With r2SCAN+rVV10, we obtain for the strontium bismuth sulfide Sr$_2$Bi$_2$S$_5$ (space group P$\bar{3}$m1, trigonal) a heat of formation of -1.31 eV per atom. Calculations on the radium palladium phosphide RaPd$_2$P$_2$ (space group P4/mmm, tetragonal) with DFT-r2SCAN yield a heat of formation of -0.84 eV per atom. Calculations on LaCuPb (space group P63mc) with DFT-r2SCAN yield a heat of formation of -0.54 eV per atom. With DFT-PBE, we obtain for intermetallic Sc$_2$ZrAl (space group I4/mmm, tetragonal) a heat of formation of -0.23 eV per atom.